Computed values

interstitial O near the interface of SiO2 on Si0.75Ge0.25(001) strained to Si, 2.4 Å into the amorphous SiO2 from interface 1, bonded to 2 Si at charge 0, bonded to 2 Si at charge -2; DFT-HSE06 (remark: one site in one model; the defect moves or rebonds away from this site; its depth differs with its charge); M_tot (spin) for charge state -1: 1 μB; shortest bond distance from the O atom, to a neighbouring Si, charge state -1: 1.579 Å; intrinsic atomic orbital (IAO) partial charge of O in charge state -1: -0.90 e; maximum on-site spin moment from Hirshfeld partitioning, on O, charge state -1: 0.81 μB
N replacing O near the interface of an amorphous SiO2 layer on amorphous InGaZnO4, 6.5 Å from interface 1 in a-InGaZnO4, coordinated by 1 Ga, 1 In and 1 Zn; DFT-HSE06 (remark: one site in one model); M_tot (spin) for charge state +5: 0.00 μB; shortest bond distance from the N atom, to a neighbouring O, charge state +5: 1.222 Å; intrinsic atomic orbital (IAO) partial charge of N in charge state +5: 0.37 e
P_Si–H complex near the Si(001)/Si4O5N2 interface, 3.5 Å from interface 1 on the Si side; DFT-HSE06 (remark: one site in one model; its depth differs with its charge); M_tot (spin) for charge state +2: 0.00 μB
N on Si's site with added H near the interface of nitrided SiO2 on Si(001), 7.6 Å from interface 1 on the Si side; DFT-HSE06 (remark: one site in one model; the passivant doesn't stay bonded at the defect); M_tot (spin) for charge state 0: 0.00 μB
three-N-backbonded Ga dangling bond plus NH2 near the interface between SiO2 and the polar faces of GaN, SiO2/GaN interface 1, gallium-polar (0001) orientation of the GaN, 0.6 Å into the GaN; DFT-HSE06 (remark: one site in one model; the passivant also bonds to other atoms; its depth differs with its charge); M_tot (spin) for charge state +2: 0.00 μB
O interstitial near the interface between HfO2/SiO2 and Si0.75Ge0.25(001) strained to Si, 0.0 Å into the Si0.75Ge0.25 from interface 1, the upper (001) face of Si0.75Ge0.25 against SiO2, bonded to 2 Si at charge 0, bonded to 2 Si at charge -2; DFT-HSE06 (remark: one site in one model; its rebonding leaves an atom further out short of a bond); M_tot (spin) for charge state -1: 1 μB; shortest bond distance from the O atom, to a neighbouring Si, charge state -1: 1.629 Å; intrinsic atomic orbital (IAO) partial charge of O in charge state -1: -0.96 e; maximum on-site spin moment from Hirshfeld partitioning, on Ge, charge state -1: 0.34 μB
interfacial O-vacancy–2H complex at the Al2O3/GaAs(001) interface with Ga termination, 0.1 Å into the amorphous Al2O3 from interface 1, the upper cation-terminated (001) face of GaAs against Al2O3; DFT-HSE06 (remark: one site in one model; the passivant doesn't stay bonded at the defect); M_tot (spin) for charge state +3: 1 μB; maximum on-site spin moment from Hirshfeld partitioning, on Ga, charge state +3: 0.27 μB
regular Sn-Al bond with added F near the interface of amorphous Al2O3 on SnO(001), 0.7 angstroms inside the SnO from interface 1; HSE06+D3(BJ) (remark: one site in one model; the passivant doesn't stay bonded at the defect); M_tot (spin) for charge state -1: 0.00 μB; shortest bond distance from the F atom, to a neighbouring Al, charge state -1: 1.772 Å; intrinsic atomic orbital (IAO) partial charge of F in charge state -1: -0.61 e
interstitial H near the interface of ZrO2/SiO2 on Si(001), 1.4 Å into the amorphous SiO2 from interface 2, the first interface of SiO2 with ZrO2, bonded to 1 O at charge +1, bonded to 3 Zr at charge -1; DFT-HSE06 (remark: one site in one model); M_tot (spin) for charge state +1: 0.00 μB; shortest bond distance from the H atom, to a neighbouring O, charge state +1: 0.971 Å; intrinsic atomic orbital (IAO) partial charge of H in charge state +1: 0.41 e
C_Si near the SiO2/4H-SiC polar-face interfaces (model 3), SiO2 on carbon-face (000-1) 4H-SiC, site in the SiC 1.6 Å away from interface 2, with 4 nearest-neighbour C; DFT-HSE06 (remark: one site in one model); M_tot (spin) for charge state -1: 1 μB; shortest interatomic distance from the C atom to a bonded neighbor, C, charge state -1: 1.578 Å; intrinsic atomic orbital (IAO) partial charge of C in charge state -1: 0.06 e; maximum on-site spin moment from Hirshfeld partitioning, on C, charge state -1: 0.54 μB
arsenic vacancy near the HfO2/GaAs(110) interface, 0.9 Å into the GaAs from interface 1, the upper (110) face of GaAs against HfO2, site bonded to 3 Ga + 1 Hf; DFT-HSE06 (remark: one site in one model; the defect moves or rebonds away from this site); M_tot (spin) for charge state -2: 1 μB; smallest Ga-Ga interatomic distance across the vacant site (charge state -2): 2.59 Å; maximum on-site spin moment from Hirshfeld partitioning, on As, charge state -2: 0.35 μB
W on Hf's site near the interface of monoclinic HfO2(001) on amorphous SiO2, 1.1 Å into the monoclinic HfO2 from interface 2, at a site bonded to 7 O; DFT-HSE06 (remark: one site in one model); M_tot (spin) for charge state -2: 2 μB; shortest bond distance from the W atom, to a neighbouring O, charge state -2: 1.871 Å; intrinsic atomic orbital (IAO) partial charge of W in charge state -2: 1.38 e; maximum on-site spin moment from Hirshfeld partitioning, on W, charge state -2: 1.50 μB
O vacancy in the vicinity of the a-HfO2/a-La2O3 interface, layer: amorphous La2O3, distance from interface 1: 4.9 Å, bonded atoms: 4 La; DFT-HSE06 (remark: one site in one model); M_tot (spin) for charge state +1: 1 μB; smallest La-La interatomic distance across the vacant site (charge state +1): 3.73 Å; maximum on-site spin moment from Hirshfeld partitioning, on La, charge state +1: 0.25 μB
near-interface In vacancy with 2 incorporated H atoms in an amorphous Al2O3/bixbyite In2O3(001) stack, in the bixbyite In2O3 region, d = 3.7 Å from interface 1; DFT-HSE06 (remark: one site in one model); M_tot (spin) for charge state 0: 1 μB; maximum on-site spin moment from Hirshfeld partitioning, on O, charge state 0: 0.87 μB
As at the Ga site near the interface of pseudomorphic In0.5Ga0.5As on an InP(001) substrate, depth 8.1 Å in In0.5Ga0.5As from interface 1, 4 As nearest neighbours; DFT-HSE06 (remark: one site in one model); M_tot (spin) for charge state +2: 0.00 μB; shortest interatomic distance from the As atom to a bonded neighbor, As, charge state +2: 2.489 Å; intrinsic atomic orbital (IAO) partial charge of As in charge state +2: 0.33 e
a Ge dangling bond (backed by two Ge and one Si) with added F near the interface of SiO2 on relaxed Si0.25Ge0.75(001), 0.5 Å into the Si0.25Ge0.75 from interface 2; DFT-HSE06 (remark: one site in one model); M_tot (spin) for charge state 0: 0.00 μB; shortest bond distance from the F atom, to a neighbouring Ge, charge state 0: 1.751 Å; intrinsic atomic orbital (IAO) partial charge of F in charge state 0: -0.53 e